Computed values

Calculations on GaAs (space group F-43m) (in tension along [210], other stresses relaxed) with r²SCAN yield an E_strain at tensile strain ε = 15% of 141.3 meV per atom, an E_strain at tensile strain ε = 17.5% of 183.9 meV per atom, an E_strain at tensile strain ε = 20% of 228.9 meV per atom, an E_strain at tensile strain ε = 22.5% of 275.0 meV per atom, an E_strain at tensile strain ε = 25% of 321.1 meV per atom and an E_strain at tensile strain ε = 27.5% of 366.4 meV per atom.
With r²SCAN, we obtain for ordered O-for-Si substitution (1 per 16 Si sites) in silicon (space group Fd-3m) (neutral Imm2 Si15O cell, uniaxial tension along [111], other stress components relaxed) (remark: the cell distorts with no load, and only one orientation of that was followed) an E_strain at tensile strain ε = 1% of 1.0 meV per atom, an E_strain at tensile strain ε = 2.5% of 5.8 meV per atom, an E_strain at tensile strain ε = 5% of 22.6 meV per atom, an E_strain at tensile strain ε = 7.5% of 49.4 meV per atom, an E_strain at tensile strain ε = 10% of 84.8 meV per atom and an E_strain at tensile strain ε = 12.5% of 127.5 meV per atom.
Calculations on aluminum nitride (space group P63mc) (wurtzite, uniaxial strain perpendicular to the (11-20) plane, in-plane lattice parameters fixed) with r²SCAN yield an E_strain at tensile strain ε = 1.2% of 1.8 meV per atom, an E_strain at tensile strain ε = 3% of 11.3 meV per atom, an E_strain at tensile strain ε = 6% of 43.5 meV per atom, an E_strain at tensile strain ε = 9% of 93.5 meV per atom, an E_strain at tensile strain ε = 12% of 158.4 meV per atom and an E_strain at tensile strain ε = 15% of 235.4 meV per atom.
With r²SCAN, we obtain for LiNbO3 (space group R3c) (LiNbO3-type structure, in shear on (01-12) along [01-1-1], other stresses relaxed) a stored elastic energy under 15.8% shear deformation of 59.2 meV per atom and a stored elastic energy under 16.6% shear deformation of 65.0 meV per atom.